WC gives SrCaTi2O6 (space group Imm2) (remark: doubtful: it includes the strain energy of another functional's geometry) an alloy formation enthalpy from the Imma parent compounds CaTiO3 and SrTiO3 of 8.358 meV atom⁻¹.